DFT results

SnBrF in Pnma by DFT-HSE06 -> calculated band-gap energy 3.8 eV
BaZnAsH in P-3m1 by HSE06+D3 -> calculated band-gap energy 1.4 eV
ScNbSnB<sub>2</sub> in P3m1 by DFT-r2SCAN -> calculated band-gap energy 0.0 eV
CsGaH<sub>4</sub> in Imm2 by DFT-r2SCAN -> calculated band-gap energy 5.4 eV
Cs<sub>2</sub>Cu<sub>2</sub>GeS<sub>4</sub> in C222 by DFT-HSE06 -> calculated band-gap energy 2.5 eV
Cs₂AgInCl₆ double perovskite in Fm3̄m by DFT-HSE06 -> calculated band-gap energy 2.6 eV
AgFeSe<sub>2</sub> in Pmc2<sub>1</sub> by DFT-r2SCAN -> calculated band-gap energy 0.7 eV [expt.: AgFeSe2 (phase not stated): band gap 0.23 eV]
Mg7H12F2 in Cm by an optimally tuned hybrid -> calculated band-gap energy 8.0 eV
NaBF<sub>4</sub> in I-42m by DFT-HSE06 -> calculated band-gap energy 10.4 eV
BaHf(BO<sub>3</sub>)<sub>2</sub> in R-3 by DD-r2SCANH with spin-orbit coupling -> calculated band-gap energy 8.4 eV
BN in P6<sub>3</sub>/mmc by DFT-HSE06 -> calculated band-gap energy 4.8 eV [expt.: band gap 6.0 eV (hexagonal (α-BN), approximate)]
Y<sub>6</sub>PdBr<sub>10</sub> in P-1 by DFT-HSE06 -> calculated band-gap energy 0.7 eV
Zn3Ge2Te5 in P3m1, start: r²SCAN by GW (G₀W₀@r2SCAN) -> calculated band-gap energy 1.6 eV
MgAlBO4 in Pnma by DFT-HSE06 -> calculated band-gap energy 8.2 eV
Cs<sub>2</sub>PtP<sub>2</sub> in Cmcm by DFT-HSE06 -> calculated band-gap energy 1.7 eV
Lu3Ni3Pb2 in Cmcm by r2SCAN+rVV10 -> calculated band-gap energy 0.0 eV